## bare θ-TaN(0001), ending in Ta, surface Ta atom (bonded to H and 3 N, and to C of the adsorbate; level with the adsorbate-free surface's top heavy atom) beside reacted HCOOH (split into CH2O (on Ta) and O (on Ta)), coverage 1.12 per nm²
PBEsol ΔSCF on r2SCAN+rVV10 geometries results
remark: its lab check passed, but had no case like this; the surface is metastable, as it has a lower form; other products may be lower
Ta 4f7/2 binding energy shift relative to the substrate peak: -0.58 eV